DFT results

HSE06 gives an O atom (bonded to 3 Al at 1.79 to 2.19 Å and 1 Hf at 2.34 Å; 2.4 Å from the defect's centre; 1.5 Å into the amorphous Al2O3 from the interface) at an O vacancy (charge +2; 0.3 Å into the amorphous Al2O3 from the interface) in a stack of amorphous HfO2 on an amorphous Al2O3 substrate (remark: one small model of the interface; includes a wider rearrangement of the stack; atoms move off their sites; the defect has rebonded away from its first site) a ground-state intrinsic atomic orbital (IAO) charge on the oxygen atom of -0.88 e.

HSE06 gives an O atom (bonded to 1 H at 0.98 Å and 2 Al at 1.82 to 1.91 Å; bonded to the added H; 1.8 Å into the amorphous Al2O3 from the interface) at an O vacancy with added 2 H (charge +4; 1.6 Å into the amorphous Al2O3 from the interface) in a stack of amorphous Al2O3 on an amorphous InGaZn4O7 substrate (remark: one small model of the interface; includes a wider rearrangement of the stack; atoms move off their sites; the passivant doesn't stay bonded at the defect) a ground-state intrinsic atomic orbital (IAO) charge on the oxygen atom of -0.78 e.

HSE06 predicts that an O atom (bonded to 2 Hf at 2.04 to 2.05 Å and 1 La at 2.29 Å; bonded to the added La; 2.0 Å into the monoclinic HfO2 from the interface) at an O vacancy with 2 La in place of 2 Hf beside it (charge -1; spin moment 1 μB; 0.9 Å into the monoclinic HfO2 from the interface) in a stack of monoclinic HfO2(001)/amorphous SiO2 stack (remark: one small model of the interface; includes a wider rearrangement of the stack) has a ground-state intrinsic atomic orbital (IAO) charge on the oxygen atom of -0.72 e.

HSE06 predicts that an O atom (bonded to 2 Si at 1.62 Å with an angle of 152°; 3.3 Å from the defect's centre; 1.0 Å into the amorphous SiO2 from the Si/SiO2 interface at the channel's upper face) at a Si dangling bond (backed by three Si) (charge +1; 1.0 Å into the Si from the Si/SiO2 interface at the channel's upper face) in a stack of HfO2/SiO2/Si(001) stack with Al doping in the dielectric (remark: one small model of the interface) has a ground-state intrinsic atomic orbital (IAO) charge on the oxygen atom of -0.89 e.

HSE06 on HSE06+D3(BJ) geometries predicts that an O atom (bonded to 3 Al at 1.84 to 1.88 Å; 6.1 Å into the amorphous Al2O3 from the interface) in a stack of a-Al2O3 on SnO(001) (remark: one small model of the interface) has a ground-state intrinsic atomic orbital (IAO) charge on the oxygen atom of -0.88 e.

HSE06 predicts that an O atom (bonded to 2 Si at 1.63 to 1.64 Å with an angle of 138°; 3.2 Å from the defect's centre; 0.1 Å into the Si from the interface) at a Si dangling bond (backed by three Si, a centre of the Pb family) (charge 0; spin moment 1 μB; 1.3 Å into the Si from the interface) in a stack of structural model 4 of SiO2 on (001)-oriented Si (remark: one small model of the interface) has a ground-state intrinsic atomic orbital (IAO) charge on the oxygen atom of -0.89 e.

HSE06 gives an O atom (bonded to 2 Zr at 2.05 to 2.37 Å and 2 Hf at 2.17 to 2.30 Å; 5.6 Å into the amorphous Hf0.5Zr0.5O2 from the interface) in a stack of amorphous Hf0.5Zr0.5O2 on an amorphous SiO2 substrate (remark: one small model of the interface) a ground-state intrinsic atomic orbital (IAO) charge on the oxygen atom of -0.79 e.

HSE06 gives an O atom (bonded to 3 Al at 1.79 to 1.85 Å; 4.1 Å into the amorphous Al2O3 from the interface) in a stack of Al2O3 on arsenic-terminated (001) In0.5Ga0.5As (remark: one small model of the interface; the alloy is an ordered stand-in) a ground-state intrinsic atomic orbital (IAO) charge on the oxygen atom of -0.91 e.

HSE06 predicts that an O atom (bonded to 4 Hf at 2.11 to 2.33 Å; 6.0 Å into the amorphous HfO2 from the interface) in a stack of amorphous HfO2 on an amorphous InGa3Zn2O8 substrate (remark: one small model of the interface) has a ground-state intrinsic atomic orbital (IAO) charge on the oxygen atom of -0.80 e.

HSE06 on HSE06+D3(BJ) geometries gives an O atom (bonded to 2 Al at 1.71 to 1.75 Å with an angle of 133°; 6.0 Å into the amorphous Al2O3 from the interface) in a stack of a-Al2O3 on monolayer WSe2 (remark: one small model of the interface) a ground-state intrinsic atomic orbital (IAO) charge on the oxygen atom of -0.94 e.

HSE06 predicts that an O atom (bonded to 1 Zn at 1.95 Å and 2 In at 2.02 to 2.08 Å; 1.0 Å into the amorphous In3GaZn2O8 from the interface) in a stack of amorphous Al2O3 on an amorphous In3GaZn2O8 substrate (remark: one small model of the interface) has a ground-state intrinsic atomic orbital (IAO) charge on the oxygen atom of -0.98 e.

HSE06 gives an O atom (bonded to 1 Zn at 1.93 Å and 3 In at 2.15 to 2.21 Å; 2.5 Å from the defect's centre; 3.1 Å into the amorphous InGaZnO4 from the interface) at an O vacancy with added NH (charge 0; 1.2 Å into the amorphous InGaZnO4 from the interface) in a stack of amorphous Al2O3 on an amorphous InGaZnO4 substrate (remark: one small model of the interface) a ground-state intrinsic atomic orbital (IAO) charge on the oxygen atom of -0.97 e.

HSE06 gives an O atom (bonded to 1 Ga at 1.85 Å and 2 Hf at 2.00 to 2.15 Å; 0.4 Å into the amorphous HfO2 from the interface) in a stack of amorphous HfO2 on an amorphous In3GaZn2O8 substrate (remark: one small model of the interface) a ground-state intrinsic atomic orbital (IAO) charge on the oxygen atom of -0.76 e.

HSE06 predicts that an O atom (bonded to 1 Si at 1.66 Å and 2 Ga at 1.97 to 2.29 Å; 1.1 Å into the β-Ga2O3 from the interface) in a stack of amorphous SiO2 on β-Ga2O3(-201) (remark: one small model of the interface) has a ground-state intrinsic atomic orbital (IAO) charge on the oxygen atom of -0.84 e.

HSE06 gives an O atom (bonded to 3 Al at 1.76 to 1.85 Å; 5.2 Å into the amorphous Al2O3 from the interface at the Ga face (0001) of GaN) in a stack of GaN(0001)–Al2O3 interface structure (remark: one small model of the interface; the glass has partly ordered) a ground-state intrinsic atomic orbital (IAO) charge on the oxygen atom of -0.89 e.

HSE06 on HSE06+D3(BJ) geometries gives an O atom (bonded to 4 Hf at 2.11 to 2.43 Å; 3.1 Å into the amorphous HfO2 from the interface) in a stack of amorphous HfO2 on monolayer WS2 (remark: one small model of the interface) a ground-state intrinsic atomic orbital (IAO) charge on the oxygen atom of -0.81 e.

HSE06 gives an O atom (bonded to 2 Si at 1.63 Å with an angle of 128°; 5.2 Å into the amorphous SiO2 from the interface at the Si face (0001) of 4H-SiC) in a stack of SiO2 on the polar faces of 4H-SiC (model 2) (remark: one small model of the interface) a ground-state intrinsic atomic orbital (IAO) charge on the oxygen atom of -0.91 e.

HSE06 predicts that an O atom (bonded to 3 Hf at 2.04 to 2.16 Å; 5.2 Å into the amorphous HfO2 from the interface at the N face (000-1) of GaN) in a stack of GaN(0001)–HfO2 interface structure (remark: one small model of the interface) has a ground-state intrinsic atomic orbital (IAO) charge on the oxygen atom of -0.77 e.

HSE06 gives an O atom (bonded to 1 C at 1.42 Å and 1 Al at 1.69 Å with an angle of 164°; 0.5 Å into the amorphous Al2O3 from the interface at the C face (000-1) of 4H-SiC) in a stack of 4H-SiC(0001)/Al2O3 interface structure (remark: one small model of the interface) a ground-state intrinsic atomic orbital (IAO) charge on the oxygen atom of -0.68 e.

HSE06 on HSE06+D3(BJ) geometries gives an O atom (bonded to 4 Hf at 2.05 to 2.82 Å; 6.6 Å into the amorphous HfO2 from the interface) in a stack of a-HfO2 on monolayer WSe2 (remark: one small model of the interface) a ground-state intrinsic atomic orbital (IAO) charge on the oxygen atom of -0.80 e.

HSE06 predicts that an O atom (bonded to 3 Hf at 2.08 to 2.10 Å; 5.4 Å into the amorphous HfO2 from the interface) in a stack of amorphous HfO2 on an amorphous InGaZn4O7 substrate (remark: one small model of the interface) has a ground-state intrinsic atomic orbital (IAO) charge on the oxygen atom of -0.78 e.

HSE06 gives an O atom (bonded to 4 Al at 1.80 to 2.25 Å; 4.6 Å from the defect's centre; 1.3 Å into the amorphous Al2O3 from the interface) at an O vacancy (charge 0; 0.5 Å into the amorphous SiO2 from the interface) in a stack of amorphous Al2O3 on amorphous SiO2 (remark: one small model of the interface) a ground-state intrinsic atomic orbital (IAO) charge on the oxygen atom of -0.88 e.

HSE06 predicts that an O atom (bonded to 2 Al at 1.87 to 1.93 Å, 1 Zr at 2.20 Å and 1 Hf at 2.22 Å; 0.4 Å into the orthorhombic Hf0.5Zr0.5O2 from the interface) in a stack of layer of (100)-oriented o-Hf0.5Zr0.5O2 with an amorphous Al2O3 underlayer (remark: one small model of the interface; the alloy is an ordered stand-in) has a ground-state intrinsic atomic orbital (IAO) charge on the oxygen atom of -0.84 e.

HSE06 gives an O atom (bonded to 1 Ga at 1.88 Å, 1 Zn at 1.99 Å and 1 In at 2.17 Å; 4.3 Å into the amorphous InGa3Zn2O8 from the interface) in a stack of amorphous Al2O3 on an amorphous InGa3Zn2O8 substrate (remark: one small model of the interface) a ground-state intrinsic atomic orbital (IAO) charge on the oxygen atom of -0.96 e.

HSE06 gives an O atom (bonded to 2 Ge at 1.76 Å with an angle of 137°; 0.4 Å into the Ge from the interface) in a stack of SiO2/Ge(001) (remark: one small model of the interface) a ground-state intrinsic atomic orbital (IAO) charge on the oxygen atom of -0.81 e.

HSE06 gives an O atom (bonded to 3 Hf at 2.11 to 2.38 Å and 1 In at 2.14 Å; 1.5 Å into the amorphous HfO2 from the interface) in a stack of HfO2 on indium-terminated (001) InP (remark: one small model of the interface) a ground-state intrinsic atomic orbital (IAO) charge on the oxygen atom of -0.79 e.

HSE06 predicts that an O atom (bonded to 1 Ge at 1.76 Å and 3 Hf at 2.21 to 2.60 Å; 0.9 Å into the amorphous HfO2 from the interface) in a stack of HfO2/Ge(001) (remark: one small model of the interface) has a ground-state intrinsic atomic orbital (IAO) charge on the oxygen atom of -0.79 e.

HSE06 gives an O atom (bonded to 2 Si at 1.64 to 1.68 Å with an angle of 143°; 5.7 Å from the defect's centre; 0.1 Å into the Si0.75Ge0.25 from the Si0.75Ge0.25/SiO2 interface at the channel's upper face) at interstitial H (charge -1; 1.4 Å into the amorphous SiO2 from the Si0.75Ge0.25/SiO2 interface at the channel's upper face) in a stack of HfO2/SiO2 bilayer on (001)-oriented Si0.75Ge0.25 epitaxially strained to the Si lattice (remark: one small model of the interface; the alloy is an ordered stand-in) a ground-state intrinsic atomic orbital (IAO) charge on the oxygen atom of -0.89 e.

HSE06 predicts that an O atom (bonded to 1 Si at 1.60 Å and 1 Ga at 1.79 Å with an angle of 108°; 2.8 Å into the amorphous SiO2 from the interface at the N face (000-1) of GaN) in a stack of SiO2 on the polar planes of GaN (remark: one small model of the interface) has a ground-state intrinsic atomic orbital (IAO) charge on the oxygen atom of -0.87 e.

HSE06 gives an O atom (bonded to 1 Si at 1.60 Å and 1 Al at 1.76 Å with an angle of 175°; 3.3 Å from the defect's centre; 1.2 Å into the amorphous Al2O3 from the interface) at a Si dangling bond (backed by three Si) (charge +1; 1.0 Å into the Si from the interface) in a stack of Al2O3/Si(001) (remark: one small model of the interface) a ground-state intrinsic atomic orbital (IAO) charge on the oxygen atom of -0.90 e.

HSE06 gives an O atom (bonded to 2 Si at 1.61 to 1.67 Å with an angle of 148°; 1.2 Å into the amorphous SiO2 from the interface at the N face (000-1) of Al0.25Ga0.75N) in a stack of SiO2 on the polar planes of Al0.25Ga0.75N (remark: one small model of the interface) a ground-state intrinsic atomic orbital (IAO) charge on the oxygen atom of -0.91 e.

HSE06 predicts that an O atom (bonded to 2 Si at 1.60 Å with an angle of 166°; 1.3 Å into the amorphous SiO2 from the interface) in a stack of bilayer model 2 of a-SiO2 on top of a-InGaZnO4 (remark: one small model of the interface) has a ground-state intrinsic atomic orbital (IAO) charge on the oxygen atom of -0.91 e.